According to mBEEF, Ti4PtNiAl6 (space group Imm2, No. 44) has a DOS within ~0.4 eV of EF of 0.660 states/eV per atom. At the DFT-PBEsol level, Nb6Mo5Ti (space group Immm, No. 71) shows a DOS within ~0.4 eV of EF of 0.889 states/eV per atom. At the MGGAC level, Ta2Cr2AlC3 (space group P6_3/mmc, No. 194) (+1% biaxial strain parallel to (0001)) shows a DOS within ~0.4 eV of EF of 0.235 states/eV per atom, a spin polarisation in the vicinity of the Fermi level of -14.90 % and a largest atomic spin magnetic moment of 1.939 μ_B. According to LDA (VWN), CrAu2 (space group I4/mmm) (+2.4% uniaxial strain along [001], other dimensions held) has a DOS within ~0.4 eV of EF of 0.723 states/eV per atom and a largest atomic spin magnetic moment of 3.318 μ_B. According to DFT-r2SCAN, Sr4MgZn3Ge4 (space group Imm2) has a DOS within ~0.4 eV of EF of 0.199 states/eV per atom. According to HISS, Co3RuAg6Cu6 (space group Pm, No. 6) (-0.5% [100] uniaxial strain) has a DOS within ~0.4 eV of EF of 0.250 states/eV per atom, a spin polarisation in the vicinity of the Fermi level of -16.14 % and a largest atomic spin magnetic moment of 2.224 μ_B. At the DFT-r2SCAN level, Ru4NiCu3Al8 (space group Amm2, No. 38) (+1% biaxial strain parallel to (010), zero out-of-plane strain) shows a DOS within ~0.4 eV of EF of 0.323 states/eV per atom, an E_strained − E_unstrained of 3.132 meV atom⁻¹ and an avg. in-plane stress (+ = tension) of 3.897 GPa. At the r²SCAN+rVV10 level, Ta2Re2S3Te5 (space group P3m1) shows a DOS within ~0.4 eV of EF of 0.525 states/eV per atom and a spin polarisation in the vicinity of the Fermi level of 11.75 %. According to r²SCAN+rVV10, Fe3CuPtNi7 (space group Pmmm, No. 47) has a DOS within ~0.4 eV of EF of 0.616 states/eV per atom, a spin polarisation in the vicinity of the Fermi level of -54.84 % and a largest atomic spin magnetic moment of 3.282 μ_B. At the DFT-PBEsol level, MnFe4Pt3 (space group Pm, No. 6) (+1% biaxial strain parallel to (001)) shows a DOS within ~0.4 eV of EF of 0.993 states/eV per atom, a largest atomic spin magnetic moment of 2.885 μ_B, an E_strained − E_unstrained of 2.861 meV atom⁻¹ and an avg. in-plane stress (+ = tension) of 3.516 GPa. According to HSE06+D3(BJ), ZrNbSnS6 (space group P-31c, No. 163) has a DOS within ~0.4 eV of EF of 0.188 states/eV per atom. At the DFT (LDA) level, TaNbS4 (space group P-3m1, No. 164) shows a DOS within ~0.4 eV of EF of 0.685 states/eV per atom.